First-principles data

4H-SiC (P63mc), Si on C's site next to interstitial F, on the hexagonal site of C, net spin 0 μB at charge +1 and 1 μB at charge 0, in a metastable form at charge +1 by DD-r²SCAN (remark: one charge is never the lowest (negative U); from an extrapolated curve; such values missed their lab check) → ΔE<sub>rel</sub> at q = 0, initial geometry q = +1 2.25 eV